At the QSGW with the vertex level, orthorhombic FHMgO (Pnma) shows a fundamental gap from vertex-corrected quasiparticle self-consistent GW of 10.27 eV and a smallest direct gap in vertex-corrected quasiparticle self-consistent GW of 10.27 eV.